DFT results

Crystal & Space group & Method & Cell volume per atom [Å^3/atom] \\
\hline
monoclinic Ga2Si2O7 & C2/m, monoclinic & DFT-PBEsol & 10 \\